Simulation summary

compound, symmetry, system, functional, substitution energy E_sub [eV]
BaSi4O9, P-6c2, "H substituting for O (3-fold site), 1 in 18", SevenNet-l3i5 (machine-learned potential), 5.46